Simulation summary

formula  space group  case  method  remark  W defect site moment along the supercell's total magnetic moment [μ_B]
NbAl3  I4/mmm, No. 139  W replacing Al (W_Al), the 2b Al site, D022 structure  DFT (PBEsol)  it's magnetic in only some functionals  0.00